## acidic Al–P hydrolysis (cluster: AlCl2(H2O)-PH2, model for: AlP, etchant: aq. H3O⁺), microsolvated by 3 additional H2O, c(etchant) = 1 mol/L, bond hydrolysis
PBE0-D3(BJ)/SMD//B3LYP-D4 results
remark: this method missed its lab check; the change with temperature is unreliable; the metal has fewer neighbors than in many solids, so may react far more easily than its film; the metal may hold too few waters; ωB97M-V's barriers on metals are below measured ones
log10 of the pseudo-first-order Eyring rate constant per bond in s⁻¹ at 80 °C and 1 mol/L etchant: 7.1
log10 of the pseudo-first-order Eyring rate constant per bond in s⁻¹ at 160 °C and 1 mol/L etchant: 6.2

## oxidative attack of aqueous HO2⁻ on the Si–Ge bond of the SiF3–Ge(GeH3)3 cluster model of SiGe, 3 additional explicit water molecules, 1 M etchant, stepwise oxidation
r2SCAN-D4/SMD//B3LYP-D4 results
remark: this method missed its lab check; the change with temperature is unreliable; another path, with a much lower barrier, may be taken instead; ωB97M-V's barriers for Ge and SiGe are far above those from measured etch rates
log10 of the pseudo-first-order Eyring rate constant per bond in s⁻¹ at 80 °C and 1 mol/L etchant: 7.9